PBEsol run on Y6InAlN8 (P-42m) finished: conduction-band effective mass = 0.28 m_0
LDA run on trigonal ordered In0.75Ga0.25Se (P3m1), -2% (0001) biaxial strain finished: conduction-band effective mass = 0.08 m_0
PBEsol run on monoclinic Pb7Bi4Se13 (lead bismuth selenide) (C2/m), under uniaxial strain of +1% in the [100] direction, other dimensions fixed finished: conduction-band effective mass = 0.14 m_0
r²SCAN+D3(BJ) run on rhombohedral Al2CS (R3m) finished: conduction-band effective mass = 0.33 m_0
rev-vdW-DF2 run on monoclinic Sn2OH2 (C2/m), -0.75% (010) biaxial strain (remark: doubtful) finished: conduction-band effective mass = 0.68 m_0
PBEsol run on monoclinic ordered Sc0.875In0.125N (C2/m), -1% (010) biaxial strain finished: conduction-band effective mass = 0.25 m_0
PBE run on rhombohedral Zn2Cd2SeTe3 (R3m) finished: conduction-band effective mass = 0.06 m_0
PBEsol run on monoclinic GeSi2O6 (C2), +2% (001) biaxial strain finished: conduction-band effective mass = 0.53 m_0
PBE run on trigonal ordered Cs0.5Li1.5O (P-3m1) finished: conduction-band effective mass = 0.49 m_0
SCAN run on orthorhombic HfSnGe2O8 (Cmmm) finished: conduction-band effective mass = 0.30 m_0
LDA run on tetragonal Pb2AlNbO6 (lead aluminum niobium oxide) (P4/mmm), +1.5% (001) biaxial strain (remark: doubtful) finished: conduction-band effective mass = 0.41 m_0
vdW-DF-cx run on In4AlP5 (R3m), -1% uniaxial strain along [0001] finished: conduction-band effective mass = 0.09 m_0
revPBE run on Cd2SeS (Pmn21), +1.5% biaxial strain in the (001) plane finished: conduction-band effective mass = 0.09 m_0
GFN1-xTB (tight binding) run on orthorhombic GeSi5 (Pmma), -1.6% [010] uniaxial strain finished: conduction-band effective mass = 0.35 m_0
rSCAN run on tetragonal ordered Zn0.8Cd0.2S (I-4m2) finished: conduction-band effective mass = 0.19 m_0
SCAN run on GeSi4C5 (R3m) finished: conduction-band effective mass = 0.30 m_0
PBEsol run on trigonal LuInGa2O6 (lutetium indium gallium oxide) (P-3m1) finished: conduction-band effective mass = 0.27 m_0
PBE run on monoclinic ScGa2AlO6 (scandium gallium aluminum oxide) (Cm) finished: conduction-band effective mass = 0.33 m_0
RPBE run on α-Si3N4, +2.4% equibiaxial strain in (10-10), other strain components zero finished: conduction-band effective mass = 0.80 m_0 [lab value: Si3N4 (amorphous): electron mass = 0.5 m_e (film, approximate value)]
PBE run on wurtzite MgO finished: conduction-band effective mass = 0.33 m_0
revTPSS run on monoclinic BaSrTi2O6 (barium strontium titanium oxide) (Pm), -1.5% [100] uniaxial strain finished: conduction-band effective mass = 0.69 m_0
r2SCAN run on hexagonal Zn2InAlO5 (zinc indium aluminum oxide) (P63/mmc) finished: conduction-band effective mass = 0.28 m_0
rev-vdW-DF2 run on trigonal ordered WSe0.5Te1.5 (P-3m1) (remark: doubtful) finished: conduction-band effective mass = 0.54 m_0
LDA run on tetragonal ordered Hf0.75Zr0.25O2 (P-4m2), +1.2% (001) biaxial strain finished: conduction-band effective mass = 0.83 m_0
LDA run on monoclinic ordered Sc0.5In0.5N (P2/m) finished: conduction-band effective mass = 0.49 m_0
r2SCAN run on orthorhombic ordered Cd0.25Zn0.75Te (Amm2) finished: conduction-band effective mass = 0.10 m_0
PBE run on monoclinic LiPSe2 (Cc), +2.4% (100) biaxial strain finished: conduction-band effective mass = 0.46 m_0
GLLB-SC run on tetragonal CdPbO2 (cadmium lead oxide) (P4mm), P = 6 GPa finished: conduction-band effective mass = 0.67 m_0
vdW-DF run on orthorhombic Ta2O5 (tantalum oxide) (Pmmn), +1.5% (001) biaxial strain finished: conduction-band effective mass = 0.43 m_0
PBE run on hexagonal ordered Na0.5Li0.5S (P63/mmc), +0.8% [1-100] uniaxial strain finished: conduction-band effective mass = 0.39 m_0
LDA run on monoclinic ordered Ga0.625Al0.375N (Cm) finished: conduction-band effective mass = 0.22 m_0
PBE run on orthorhombic MgGeSb2 (Pna21), +0.5% (001) biaxial strain finished: conduction-band effective mass = 0.04 m_0